Computed values

[rev-vdW-DF2] ZrSn3S5Se3 (space group P3m1, No. 156), neutral S monovacancy (site 4 of 5), 36-atom supercell, elemental reference states (remark: doubtful: it includes the strain energy of another functional's geometry): formation enthalpy = 1.44 eV
[GGA-PBEsol] Hf5Mo5Ge6 (space group P321, No. 150), neutral Mo monovacancy (14-fold site), 32-atom supercell, elemental reference states: formation enthalpy = 0.75 eV
[DFT-LDA] Ti6Ni7Al16 (space group Fm-3m, No. 225), neutral Ni-on-Ti antisite, 29-atom supercell, elemental reference states (remark: doubtful: it includes the strain energy of another functional's geometry): formation enthalpy = 0.65 eV
[WC] Mg2Au (space group Pnma), neutral Mg vacancy (site 2 of 2), 24-atom cell, Mg-rich (remark: doubtful: it includes the strain energy of another functional's geometry): formation enthalpy = 1.55 eV
[r2SCAN+D3(BJ)-ATM] MgY2HfO6 (space group R3, No. 146), neutral Y monovacancy (site 2 of 2), 40-atom supercell, elemental reference states (remark: doubtful: it includes the strain energy of another functional's geometry): formation enthalpy = 13.62 eV
[HSE06 hybrid DFT] GeSeTe (space group C2, No. 5), neutral Ge monovacancy, 36-atom supercell, elemental reference states (remark: doubtful: it includes the strain energy of another functional's geometry): formation enthalpy = 1.76 eV
[GGA-PBEsol] Y2PtZn5 (space group P2_1/m, No. 11), neutral Zn-on-Pt antisite, 32-atom supercell, elemental reference states: formation enthalpy = 1.33 eV
[GGA-PBEsol] MgHfRh4Zn2 (space group P4/mmm), neutral Hf-on-Rh antisite, 32-atom cell, from the pure elements: formation enthalpy = 1.49 eV
[PET-OMAD-S (machine-learned potential)] PtZn3 (space group Pm-3m, No. 221), neutral Pt monovacancy, Zn-rich limit, 32-atom supercell: formation enthalpy = 0.02 eV
[GGA-PBEsol] RuCo2Ni3Al6 (space group I4mm, No. 107), neutral Co monovacancy (14-fold site), 24-atom supercell, elemental reference states: formation enthalpy = 0.94 eV
[r2SCAN+rVV10] YMnGeO5 (space group P-1, No. 2), neutral Mn monovacancy (site 1 of 2), 32-atom supercell, elemental reference states (remark: doubtful: it includes the strain energy of another functional's geometry): formation enthalpy = 6.78 eV
[r2SCAN+rVV10] SiSn (space group Pmm2), neutral Si vacancy (site 3 of 6), 24-atom cell, Si-rich (remark: doubtful: a label or description may not fit the structure that was computed): formation enthalpy = 0.77 eV
[SevenNet-l3i5 (machine-learned potential)] Zn3Al (space group I4/mmm), neutral Zn-on-Al antisite, 32-atom cell, Zn-rich: formation enthalpy = -0.02 eV
[GGA-PBEsol] AgCu3 (space group P4/mmm, No. 123), neutral Ag monovacancy, Cu-rich limit, 32-atom supercell: formation enthalpy = 1.22 eV
[GGA-PBEsol] Fe5Sb4 (space group I4/m, No. 87), neutral Fe self-interstitial, Fe-rich limit, 27-atom supercell: formation enthalpy = 0.79 eV
[HSE06 hybrid DFT] La2ScAg (space group P4mm, No. 99), neutral Ag monovacancy, 32-atom supercell, elemental reference states (remark: doubtful: it includes the strain energy of another functional's geometry): formation enthalpy = 1.22 eV
[HSE06 hybrid DFT] Zn2SSe (space group Pmc2_1, No. 26), neutral Cu at an interstitial site, 32-atom supercell, elemental reference states (remark: doubtful: it includes the strain energy of another functional's geometry): formation enthalpy = 3.11 eV
[MS-PBEl] Ti2WAl (space group P4/mmm), neutral Al-on-W antisite, 32-atom cell, from the pure elements (remark: doubtful: it includes the strain energy of another functional's geometry): formation enthalpy = -0.59 eV
[SevenNet-0 (machine-learned potential)] Ba2YHfO6 (space group Fm-3m, No. 225), neutral Y-on-Ba antisite, 40-atom supercell, elemental reference states: formation enthalpy = -1.11 eV
[DFT-LDA] Hf2SnS4Se2 (space group Cm, No. 8), neutral Se self-interstitial, 27-atom supercell, elemental reference states (remark: doubtful: it includes the strain energy of another functional's geometry): formation enthalpy = 1.00 eV
[r2SCAN meta-GGA] K2AcLaS4 (space group P2/m), neutral Ac vacancy, 32-atom cell, from the pure elements: formation enthalpy = 10.94 eV
[r2SCAN meta-GGA] Y2Cu3Si (space group Fmmm), neutral Cu vacancy (site 1 of 2), 36-atom cell, from the pure elements: formation enthalpy = 1.02 eV
[GGA-PBEsol] Nb2RuPd5 (space group Pbam, No. 55), neutral Ru monovacancy, 32-atom supercell, elemental reference states: formation enthalpy = 2.50 eV
[rev-vdW-DF2] TlSnCl3 (space group P-1), neutral Kr interstitial, 30-atom cell, from the pure elements (remark: doubtful: it includes the strain energy of another functional's geometry): formation enthalpy = 1.15 eV